At the r2SCAN level, La3Pd12ThS16 [Fm-3] shows a calculated band gap of 0.00 eV.
According to r2SCAN+D4, BiCd2Br2 [P2_1/c] has a calculated band gap of 0.56 eV.